Calculated properties

Within PBEsol, a neutral nitrogen interstitial defect (N_i) in CaPt2O4 (calcium platinum oxide) (space group P42/mmc) (28-atom simulation cell, with respect to the elemental phases) is found to have a defect formation enthalpy ΔH_f of 2.31 eV.

A neutral nitrogen interstitial defect (N_i) in ZrTiTe4 (zirconium titanium telluride) (space group P2/m) (48-atom simulation cell, with respect to the elemental phases) was studied in HSE06+D3(BJ) (remark: doubtful: it includes the strain energy of another functional's geometry), where its defect formation enthalpy ΔH_f equals -0.08 eV.

The neutral zinc vacancy (VZn) (site 2 of 2) in Mg2Zn2STe3 (space group Pm) (32-atom simulation cell, with respect to the elemental phases) was studied in PBEsol, where its defect formation enthalpy ΔH_f equals 2.68 eV.

Within PBEsol, the neutral bismuth vacancy (VBi) (12-fold site) in Ba5Bi2O2 (barium bismuth oxide) (space group P4/mmm) (36-atom simulation cell, with respect to the elemental phases) is found to have a defect formation enthalpy ΔH_f of 3.17 eV.

Within HSE06, a neutral lanthanum antisite on the scandium site (LaSc) (next to 12 Al, 3 La and 1 Sc) in intermetallic LaSc3Al8 (space group P3m1) (36-atom simulation cell, with respect to the elemental phases) (remark: doubtful: it includes the strain energy of another functional's geometry) is found to have a defect formation enthalpy ΔH_f of -0.01 eV.

A neutral Pd vacancy in FePt4Pd4 (space group I4/mmm) (27-atom cell, from the pure elements) was studied in PET-OMat-S (machine-learned potential), where its defect formation enthalpy ΔH_f equals 1.42 eV.

The neutral indium vacancy (VIn) in InGa3S4 (indium gallium sulfide) (space group R3m) (32-atom simulation cell, with respect to the elemental phases) was studied in rVV10, where its defect formation enthalpy ΔH_f equals 2.93 eV.

Within HSE06, the neutral barium vacancy (VBa) in Ba2PdCu3Sb4 (barium palladium copper antimonide) (space group P-4m2) (30-atom simulation cell, with respect to the elemental phases) (remark: doubtful: it includes the strain energy of another functional's geometry) is found to have a defect formation enthalpy ΔH_f of 4.10 eV.

A neutral manganese antisite on the tin site (MnSn) in Ba3MnSn2O9 (barium manganese tin oxide) (space group P-3m1) (30-atom simulation cell, with respect to the elemental phases) was studied in PBEsol, where its defect formation enthalpy ΔH_f equals 0.57 eV.

The neutral copper vacancy (VCu) in intermetallic Ir3Cu (space group P4/mmm) (supercell of 32 atoms, under copper-rich conditions) was studied in PET-OMat-S (machine-learned potential), where its defect formation enthalpy ΔH_f equals 1.63 eV.

The neutral scandium vacancy (VSc) (site 2 of 2) in Sc2S (scandium sulfide) (space group P63mc) (supercell of 24 atoms, under scandium-rich conditions) was studied in SevenNet-l3i5 (machine-learned potential), where its defect formation enthalpy ΔH_f equals 2.19 eV.

Within mBEEF, the neutral tellurium vacancy (VTe) (site 1 of 3) in Cd6STe5 (space group C222) (24-atom simulation cell, with respect to the elemental phases) (remark: doubtful: it includes the strain energy of another functional's geometry) is found to have a defect formation enthalpy ΔH_f of 2.52 eV.

A neutral nitrogen interstitial defect (N_i) in intermetallic Sc5RuNi2 (space group I4/mcm) (32-atom simulation cell, with respect to the elemental phases) was studied in PBEsol, where its defect formation enthalpy ΔH_f equals -2.39 eV.

The neutral selenium vacancy (VSe) (site 1 of 2) in Zn4SSe2Te (space group I-4) (32-atom simulation cell, with respect to the elemental phases) was studied in SCAN (remark: doubtful: it includes the strain energy of another functional's geometry), where its defect formation enthalpy ΔH_f equals 4.13 eV.

A neutral antimony self-interstitial (Sb_i) in Ba6RhSb2 (barium rhodium antimonide) (space group P31m) (27-atom simulation cell, with respect to the elemental phases) was studied in r2SCAN (remark: doubtful: it includes the strain energy of another functional's geometry), where its defect formation enthalpy ΔH_f equals -2.21 eV.

The neutral chlorine vacancy (VCl) in potassium hexachloromanganate(II) (K4MnCl6) (space group Im-3m) (44-atom simulation cell, with respect to the elemental phases) was studied in HSE06 (remark: doubtful: it includes the strain energy of another functional's geometry), where its defect formation enthalpy ΔH_f equals 4.36 eV.

A neutral sulfur self-interstitial (S_i) in Na5InS4 (sodium indium sulfide) (space group P21/m) (40-atom simulation cell, with respect to the elemental phases) was studied in MS0 (remark: doubtful: it includes the strain energy of another functional's geometry), where its defect formation enthalpy ΔH_f equals 0.60 eV.

The neutral germanium vacancy (VGe) (4-fold site) in Ru3Ge7 (ruthenium germanide) (space group Im-3m) (supercell of 40 atoms, under germanium-rich conditions) was studied in r2SCAN, where its defect formation enthalpy ΔH_f equals 1.93 eV.

A neutral Al vacancy (14-fold site) in Ru3CoRh2Al6 (space group Cmmm) (36-atom cell, from the pure elements) was studied in r²SCAN+rVV10 (remark: doubtful: it includes the strain energy of another functional's geometry), where its defect formation enthalpy ΔH_f equals 4.55 eV.

Within MACE-MPA-0 (machine-learned potential), a neutral Mg vacancy (8-fold site) in Mg4Rh2AuCu (space group R-3m) (32-atom cell, from the pure elements) is found to have a defect formation enthalpy ΔH_f of 2.26 eV.

A neutral silicon antisite on the tin site (SiSn) (site 1 of 2) in Sn3Si11 (tin silicide) (space group I-4m2) (supercell of 28 atoms, under tin-rich conditions) was studied in PBEsol, where its defect formation enthalpy ΔH_f equals -0.48 eV.

Within r²SCAN+rVV10, the neutral selenium vacancy (VSe) in chromium selenide bromide (CrSeBr) (space group P3m1) (27-atom simulation cell, with respect to the elemental phases) is found to have a defect formation enthalpy ΔH_f of 2.91 eV.

The neutral carbon vacancy (VC) (site 1 of 4) in NbTi5C6 (niobium titanium carbide) (space group P2/m) (24-atom simulation cell, with respect to the elemental phases) was studied in r2SCAN, where its defect formation enthalpy ΔH_f equals 1.27 eV.

The neutral iridium vacancy (VIr) (4-fold site) in Sr2Ir3AgGe4 (strontium iridium silver germanide) (space group C222) (30-atom simulation cell, with respect to the elemental phases) was studied in PET-MAD-S 1.6 (machine-learned potential), where its defect formation enthalpy ΔH_f equals 0.46 eV.

Within PBEsol, the neutral magnesium vacancy (Vac_Mg) in MgIn2VO6 (magnesium indium vanadium oxide) (space group R3) (40-atom simulation cell, with respect to the elemental phases) (remark: doubtful: the cell isn't fully relaxed) is found to have a defect formation enthalpy ΔH_f of 4.19 eV.

A neutral Si interstitial in Si13C (space group Imm2) (28-atom cell, C-rich) was studied in r2SCAN, where its defect formation enthalpy ΔH_f equals 1.77 eV.

Within r2SCAN, a neutral aluminum antisite on the yttrium site (AlY) in intermetallic Y2Ga3Al3 (space group Pmmm) (32-atom simulation cell, with respect to the elemental phases) is found to have a defect formation enthalpy ΔH_f of 3.03 eV.

A neutral La vacancy in LaAlGeO5 (space group C2/c) (32-atom cell, from the pure elements) was studied in LDA (remark: doubtful: it includes the strain energy of another functional's geometry), where its defect formation enthalpy ΔH_f equals 14.01 eV.

A neutral iridium antisite on the zirconium site (IrZr) in Zr2Ir3PtSi4 (zirconium iridium platinum silicide) (space group P-4m2) (40-atom simulation cell, with respect to the elemental phases) was studied in PBEsol, where its defect formation enthalpy ΔH_f equals 3.90 eV.

Within r2SCAN, a neutral tin antisite on the gold site (SnAu) (next to 3 Bi, 2 Cu and 3 Sn) in intermetallic Au2Cu2Sn3Bi (space group P3m1) (32-atom simulation cell, with respect to the elemental phases) is found to have a defect formation enthalpy ΔH_f of 0.96 eV.

A neutral Ga vacancy in BaPd3Ga4 (space group P4/mmm) (32-atom cell, from the pure elements) was studied in PBEsol, where its defect formation enthalpy ΔH_f equals 1.55 eV.

The neutral sulfur vacancy (VS) (site 5 of 7) in TaSn3S7Se (space group P3m1) (36-atom simulation cell, with respect to the elemental phases) was studied in PET-OMAD-S (machine-learned potential) (remark: doubtful: it includes the strain energy of another functional's geometry), where its defect formation enthalpy ΔH_f equals 1.54 eV.